DFT results

Q: What does r²SCAN+rVV10 give for a C atom (in C7H12HfN; bonded to 3 H and N; C-N 1.46 Å) of the adsorbed product of the step O-Hf(C5H5)(NMe2)2* + H2 → O-HfH(C5H5)(NMe2)* + HNMe2 (earlier: HfCp(NMe2)3 binds at O-H and loses NMe2 as HNMe2) on silanol-terminated SiO2 (α-cristobalite, (101) face) with 4.9 single ≡Si–OH sites per nm² (0.61 nm⁻² coverage) (remark: the product may have lower forms)?
A: The C–H bond length is 1.10 Å and the vertical offset Δz from the highest non-H atom of the pre-adsorption surface is 3.1 Å.